Simulation summary

Formula	System	Method	Remark	Result
In2O3 (Ia-3) with Pb on 1.56% of the In sites (4.8×10²⁰ cm⁻³)	periodic array of neutral dopants, site beside 6 O, at the undoped r2SCAN lattice, site symmetry 2, no spin-orbit coupling	LAK on r2SCAN geometries	the same calculation in HSE06 missed its lab check; another form is close in energy, and other methods may prefer it	band-filling shift of the absorption edge for as many electrons in the rigid bands of the dopant-free host 0.821 eV; optical effective mass of the undoped host in the rigid-band approximation at the same electron concentration 0.335 m0; unscreened Drude plasma frequency of the pure host with equivalent rigid-band electron doping 1.40 eV
the reaction CH3CNCH* → CH2CNCH* + H* on Co/Si-terminated CoSi2(110)	-	harmonic transition-state theory on r2SCAN+rVV10//rev-vdW-DF2	the same calculation in rev-vdW-DF2 missed its lab check on barriers	base-10 logarithm of the forward reaction rate constant in s⁻¹ at 200 °C 7.0; base-10 logarithm of the forward reaction rate constant in s⁻¹ at 300 °C 8.0; base-10 logarithm of the forward reaction rate constant in s⁻¹ at 400 °C 8.7; log₁₀(k_−1/s⁻¹), reverse step, per site with θ = 1 for each reacting adsorbate, T = 300 °C 9.3
reaction AlH(N(CH3)2)2* → Al(N(CH3)2)2* + H* on Al/Cu-terminated θ-CuAl2(101)	-	harmonic transition-state theory on optB88-vdW//rev-vdW-DF2	the same calculation in rev-vdW-DF2 missed its lab check on barriers	base-10 logarithm of the forward reaction rate constant in s⁻¹ at 200 °C 7.6; base-10 logarithm of the forward reaction rate constant in s⁻¹ at 300 °C 8.9; base-10 logarithm of the forward reaction rate constant in s⁻¹ at 400 °C 9.8; log₁₀(k_−1/s⁻¹), reverse step, per site with θ = 1 for each reacting adsorbate, T = 300 °C 11.2; log10 of the reaction probability per incident gas molecule at 300 °C 0.0
interstitial Sn in amorphous HfO₂	charge +3, Fermi level at mid-gap, mean over cells' lowest sites	r2SCAN+rVV10 on r2SCAN geometries	not checked against measurements; a learned potential made the glass; the glass settled further in some cells	E_sol vs. bulk Sn 1.77 eV; E_sol (ref. free Sn atom) -1.62 eV